formula & symmetry & case & theory & result \\
\hline
monoclinic hafnium oxide & - & Ca dopant on a Hf site next to a Sr dopant on a Hf site & DFT-HSE06 & defect magnetic moment μ in the q = -4 state 0 μ_B \\
C₂H₂AgClN₂S₂ & No. 19 & (001) surface plane, H termination above N, from the bulk band edges & r2SCAN+rVV10 & ionization potential (IP) 6.1 eV \\
KLi₂BO₃ & No. 62 & (100) surface plane, K termination above O, from the bulk band edges & DFT-HSE06 & ionization potential (IP) 5.6 eV \\
LaZn2Al2 & I4/mmm & (112) surface, ending in Zn over LaAl2 & DFT-r2SCAN & mean tensile surface stress (τ_11 + τ_22)/2 0.9 N/m \\